With RPA@r2SCAN, we obtain for IrRuTaMg (F-43m) a formation energy of -0.58 eV/atom.
Calculations on Ni2Cu2PtFe2 (C2/m) with TM (remark: doubtful: it includes the strain energy of another functional's geometry) yield a formation energy of -0.02 eV/atom.
With r2SCAN meta-GGA, we obtain for Mn3Pt2Fe3 (R-3m) (remark: not the ground state) a formation energy of -0.23 eV/atom.
With r2SCAN meta-GGA, we obtain for Au3PS4 (I-42m) a formation energy of 0.01 eV/atom.